{"formula": "clean β-Si3N4(10-10) slab", "case": "surface N atom (bonded to 2 Si; level with the surface's top heavy atom; one of 6 alike)", "xc": "HSE06 ΔSCF on r2SCAN+rVV10 geometries", "remark": "its lab check passed, but had no case like this", "N 1s CEBE (vs. vacuum, calibrated to one measured line) [eV]": 400.94, "N 1s relative binding energy (substrate line set to zero) [eV]": -2.64}
{"formula": "a-HfO2 between two TiN(001) contacts (5.2 extra O/nm²)", "case": "N atom (bonded to 1 Si at 1.74 Å and 3 Ti at 2.03 to 2.11 Å; bonded to the added Si; in the electrode's outer plane) at Si on Ti's site (0.9 Å outside the electrode's outer plane) in a stack", "xc": "PBEsol ΔSCF on r2SCAN geometries", "remark": "atoms' shifts narrowly missed their lab check; one small model of the interface; the stack has a lower, rebuilt form; includes a wider rearrangement of the stack; atoms move off their sites", "XPS binding energy of N 1s with respect to the Fermi level, calibrated to a single experimental line [eV]": 396.36, "N 1s XPS peak shift on the binding-energy scale, measured from the mean position inside the defect-free electrode [eV]": -1.14, "nitrogen 1s chemical shift excluding final-state screening, referred to the average photoemission line inside the electrode when the defect is not present [eV]": -1.38, "ΔEB(N 1s), final-state component, with zero at the mean line inside the electrode of the defect-free stack [eV]": 0.24}
{"formula": "OH-terminated amorphous SiO2 (4.1 OH nm⁻²)", "case": "N atom (in C7H11HfN; bonded to 2 C and Hf; accepting an H bond from O) of the adsorbed product of the step O-H* + O-Hf(C5H5)(NMe2)2* → (O)2Hf(C5H5)(NMe2)* + HNMe2 (earlier: HfCp(NMe2)3 binds at O-H and loses NMe2 as HNMe2), at a coverage of 0.69/nm²", "xc": "r2SCAN ΔSCF on r2SCAN+rVV10 geometries", "remark": "its lab check passed, but had no case like this; one small patch, and a learned potential made the glass; the surface is metastable, as it has a lower form; the product may have lower forms", "N 1s core ionization energy (relative to the vacuum level of the surface with no adsorbate, calibrated using one experimental peak) [eV]": 403.88}
{"formula": "clean GaN(10-10) slab", "case": "surface N atom (bonded to 3 Ga; level with the surface's top heavy atom; one of 6 alike)", "xc": "HSE06 ΔSCF on r2SCAN+rVV10 geometries", "remark": "its lab check passed, but had no case like this", "N 1s CEBE (vs. vacuum, calibrated to one measured line) [eV]": 400.96, "N 1s relative binding energy (substrate line set to zero) [eV]": -0.83}
{"formula": "hydroxylated (-111) face of monoclinic-phase HfO2 bearing 2.3 terminal and 2.3 bridging OH groups per square nanometer", "case": "N atom (in C8H20HfN2; bonded to 2 C and Hf) of the adsorbed product of the step O-H* + O-Hf(NEt2)3* → (O)2Hf(NEt2)2* + HNEt2 (earlier: Hf(NEt2)4 binds at O-H and loses NEt2 as HNEt2), at a coverage of 0.76/nm²", "xc": "PBEsol ΔSCF on r2SCAN+rVV10 geometries", "remark": "its lab check passed, but had no case like this; the product may have lower forms", "N 1s core ionization energy (relative to the vacuum level of the surface with no adsorbate, calibrated using one experimental peak) [eV]": 402.53}
{"formula": "clean (100) surface of silicon with p(2×2) ordering of buckled dimers", "case": "N atom (in C6H18N3Sn; bonded to 2 C and Sn, and to Si of the surface; one of 2 alike) of reacted Sn(NMe2)4 (split into C6H18N3Sn (on Si) and C2H6N (on Si)), at a coverage of 0.85/nm²", "xc": "HSE06 ΔSCF on r2SCAN+rVV10 geometries", "remark": "its lab check passed, but had no case like this; other products may be lower", "N 1s core ionization energy (relative to the vacuum level of the surface with no adsorbate, calibrated using one experimental peak) [eV]": 404.35}
{"formula": "uncovered (110) face of tungsten", "case": "N atom (in C2H6N; bonded to 2 C, and to 2 W of the surface) of the adsorbed product of the step Ti(NMe2)4 → Ti(NMe2)3* + NMe2*, at a coverage of 0.88/nm²", "xc": "r2SCAN ΔSCF on r2SCAN+rVV10 geometries", "remark": "its lab check passed, but had no case like this; the product may have lower forms", "Fermi-referenced N 1s XPS binding energy calibrated to a single measured peak [eV]": 398.61}
{"formula": "uncovered (110) face of molybdenum", "case": "N atom (bonded to H and 2 C, and to Mo of the surface) of intact adsorbed HNMe2, at a coverage of 0.89/nm²", "xc": "RPBE ΔSCF on r2SCAN+rVV10 geometries", "remark": "its lab check passed, but had no case like this", "Fermi-referenced N 1s XPS binding energy calibrated to a single measured peak [eV]": 400.08}
{"formula": "OH-terminated amorphous InGaZnO4 (6.9 OH nm⁻²)", "case": "N atom (bonded to 2 C and Sn) of intact adsorbed Sn(NMe2)4, at a coverage of 0.86/nm²", "xc": "HSE06 ΔSCF on r2SCAN+rVV10 geometries", "remark": "its lab check passed, but had no case like this; one small patch, and a learned potential made the glass; the surface is metastable, as it has a lower form; at best metastable, as a reacted form is lower", "N 1s core ionization energy (relative to the vacuum level of the surface with no adsorbate, calibrated using one experimental peak) [eV]": 403.16}
{"formula": "bare TiN(111), ending in Ti", "xc": "PBEsol ΔSCF on r2SCAN+rVV10 geometries", "remark": "its lab check passed, but had no case like this", "N 1s core-level binding energy of interior atoms in the bulk, relative to EF and calibrated against one experimental line [eV]": 397.43}
{"formula": "uncovered (111) face of iridium", "case": "N atom (bonded to N and O) of intact adsorbed N2O, at a coverage of 0.98/nm²", "xc": "PBEsol ΔSCF on r2SCAN+rVV10 geometries", "remark": "at best metastable, as a reacted form is lower", "Fermi-referenced N 1s XPS binding energy calibrated to a single measured peak [eV]": 399.40}
{"formula": "(010)-oriented monoclinic ZrO2 between two (001)-oriented TiN electrodes with O added at an areal density of 5.5 nm⁻²", "case": "N atom (bonded to 5 Ti at 2.07 to 2.13 Å; 2.2 Å into the electrode from the electrode's outer plane) in a stack", "xc": "LAK ΔSCF on r2SCAN geometries", "remark": "atoms' shifts narrowly missed their lab check; one small model of the interface", "XPS binding energy of N 1s with respect to the Fermi level, calibrated to a single experimental line [eV]": 396.73, "ΔEB(N 1s) relative to the mean line inside the electrode [eV]": -0.39}
{"formula": "AlN(10-10) with coadsorbed NH2 and H, one on each first-layer Al and N atom, respectively", "case": "surface N atom (bonded to 3 Al, and to Al of the adsorbate; 1.7 Å below the adsorbate-free surface's top heavy atom) beside the adsorbed product of the step N-AlEt2* + NH3 → N-AlEt(NH2)* + C2H6 (earlier: AlEt3 monomer binds at N-H and loses Et as C2H6), at a coverage of 1.08/nm²", "xc": "r2SCAN ΔSCF on r2SCAN+rVV10 geometries", "remark": "its lab check passed, but had no case like this; the product may have lower forms", "N 1s core ionization energy (relative to the vacuum level of the surface with no adsorbate, calibrated using one experimental peak) [eV]": 400.93, "N 1s relative binding energy (substrate line set to zero) [eV]": 0.06, "N 1s XPS shift due to initial-state effects, measured from the substrate's own peak [eV]": -0.02, "final-state (screening) contribution to the N 1s binding energy shift from the substrate line [eV]": 0.08}
{"formula": "uncovered (0001) face of ruthenium", "case": "N atom (in NH; bonded to H, and to 3 Ru of the surface) of the adsorbed product of the step NH2* → NH* + H* (earlier: NH2 is adsorbed alone), at a coverage of 0.99/nm²", "xc": "PBEsol ΔSCF on r2SCAN+rVV10 geometries", "remark": "the product may have lower forms", "Fermi-referenced N 1s XPS binding energy calibrated to a single measured peak [eV]": 397.86}
{"formula": "hydroxylated α-Al2O3(0001), with 15.3 bridging OH per nm²", "case": "N atom (in C6H17HfN2O; bonded to 2 C and Hf; one of 2 alike) of the adsorbed product of the step O-Hf(NEtMe)3* + H2O → O-Hf(NEtMe)2(OH)* + HNEtMe (earlier: Hf(NEtMe)4 binds at O-H and loses NEtMe as HNEtMe), coverage 0.73 per nm²", "xc": "HSE06 ΔSCF on r2SCAN+rVV10 geometries", "remark": "its lab check passed, but had no case like this; the product may have lower forms", "N 1s core ionization energy (relative to the vacuum level of the surface with no adsorbate, calibrated using one experimental peak) [eV]": 401.42}
{"formula": "clean CoSi2(111) surface with Si–Co–Si trilayer termination", "case": "N atom (in C2CoNO3; bonded to O and Co) of reacted Co(CO)3(NO) (split into C2CoNO3 (on Co and Si) and CO (on Co)), at a coverage of 0.91/nm²", "xc": "RPBE ΔSCF on r2SCAN+rVV10 geometries", "remark": "its lab check passed, but had no case like this; other products may be lower", "Fermi-referenced N 1s XPS binding energy calibrated to a single measured peak [eV]": 400.31}
{"formula": "hydroxyl-covered monoclinic ZrO2(-111) with a bridging OH density of 4.5 × 10¹⁴ cm⁻²", "case": "N atom (in C6H18HfN3; bonded to 2 C and Hf, and to Zr of the surface; one of 2 alike) of the adsorbed product of the step O-H* + Hf(NMe2)4 → O-Hf(NMe2)3* + HNMe2, at a coverage of 0.75/nm²", "xc": "PBEsol ΔSCF on r2SCAN+rVV10 geometries", "remark": "its lab check passed, but had no case like this; the product may have lower forms", "N 1s core ionization energy (relative to the vacuum level of the surface with no adsorbate, calibrated using one experimental peak) [eV]": 402.83}
{"formula": "clean RuAl(110) slab", "case": "N atom (in H4NSi3; bonded to 3 Si) of reacted trisilylamine (split into H4NSi3 (on Al and Ru) and 5 × H (on Ru)), at a coverage of 1.00/nm²", "xc": "r2SCAN ΔSCF on r2SCAN+rVV10 geometries", "remark": "its lab check passed, but had no case like this; other products may be lower", "Fermi-referenced N 1s XPS binding energy calibrated to a single measured peak [eV]": 396.25}
{"formula": "TiN(001)/a-HfO2/a-SiO2/TiN(001) with 1.7 nm⁻² of excess O", "case": "mean line of the regular N atoms inside the electrode in a stack", "xc": "LAK ΔSCF on r2SCAN geometries", "remark": "one small model of the interface", "XPS binding energy of N 1s with respect to the Fermi level, calibrated to a single experimental line [eV]": 397.12}